HfGaAl6 in Cmmm | DFT (r2SCAN) | mean atomic volume: 16.8 A^3/atom
triclinic C14H26N2O10 in P1 | r2SCAN+rVV10 | mean atomic volume: 8.0 A^3/atom
tetragonal In5MgCa2 in I4/mmm | DFT (r2SCAN) | mean atomic volume: 25.3 A^3/atom
tetragonal FeSr2O3I in P4/nmm | r2SCAN+U+rVV10 | mean atomic volume: 18.4 A^3/atom
cubic Ca6Si2NF in Fm-3m | DFT (r2SCAN) | mean atomic volume: 21.6 A^3/atom
rhombohedral Co7La3C2 in R-3m | DFT (r2SCAN) | mean atomic volume: 13.5 A^3/atom
monoclinic PdNi3Zr2HfAs4 in Pm | DFT (r2SCAN) | mean atomic volume: 16.6 A^3/atom
Mo2Mn6P3 in Pmmn | DFT (r2SCAN) | mean atomic volume: 12.8 A^3/atom
monoclinic Hg2CaCs2Se4 in C2/m | r2SCAN+rVV10 | mean atomic volume: 31.5 A^3/atom
orthorhombic SnIrLa3 in Pnma | DFT (r2SCAN) | mean atomic volume: 31.0 A^3/atom
monoclinic Ra2AmB2O6 in C2/m | DFT (r2SCAN) | mean atomic volume: 15.6 A^3/atom
Rb3KCl4 in Pm-3m | r2SCAN+rVV10 | mean atomic volume: 34.0 A^3/atom
trigonal IrFeLaO6 in P312 | r2SCAN+U | mean atomic volume: 13.4 A^3/atom
tetragonal MnZnBi2O6 in P4mm | r2SCAN+U | mean atomic volume: 12.8 A^3/atom
monoclinic CuKP2O6 in C2/c | DFT (r2SCAN) | mean atomic volume: 14.4 A^3/atom
rhombohedral YLuBa3S6 in R-3c | r2SCAN+rVV10 | mean atomic volume: 27.0 A^3/atom
TiNb2 in C2/m | DFT (r2SCAN) | mean atomic volume: 17.7 A^3/atom
Al10Si2O19 in Cmc21 | DFT (r2SCAN) | mean atomic volume: 10.8 A^3/atom
orthorhombic CaGeN2 in Pna21 | DFT (r2SCAN) | mean atomic volume: 13.6 A^3/atom
tetragonal VMnMg14O16 in P4/mmm | r2SCAN+U | mean atomic volume: 9.5 A^3/atom
orthorhombic AuCs3S in Pnma | r2SCAN+rVV10 | mean atomic volume: 42.1 A^3/atom
Ni7Si in Fm-3m | DFT (r2SCAN) | mean atomic volume: 10.5 A^3/atom
tetragonal Pt6RhRu in P4/mmm | DFT (r2SCAN) | mean atomic volume: 15.0 A^3/atom
tetragonal Pd9CrZr2 in P4/mmm | DFT (r2SCAN) | mean atomic volume: 15.7 A^3/atom
triclinic C14H13CuN5O2 in P-1 | r2SCAN+rVV10 | mean atomic volume: 9.3 A^3/atom
hexagonal Cu6GeWSe8 in P63mc | DFT (r2SCAN) | mean atomic volume: 21.7 A^3/atom
orthorhombic NpO5P in Pnma | DFT (r2SCAN) | mean atomic volume: 14.8 A^3/atom
monoclinic Ti6CrS12 in C2/m | DFT (r2SCAN) | mean atomic volume: 18.6 A^3/atom
Sr2AlTaO6 in P4/mmm | DFT (r2SCAN) | mean atomic volume: 12.0 A^3/atom
tetragonal SnAl4In3Ba2 in P-4m2 | DFT (r2SCAN) | mean atomic volume: 26.9 A^3/atom
trigonal ordered Cs0.5K0.5SnBi in P3m1 | r2SCAN+rVV10 | mean atomic volume: 40.2 A^3/atom
orthorhombic PuAgFrS3 in Cmcm | r2SCAN+rVV10 | mean atomic volume: 27.7 A^3/atom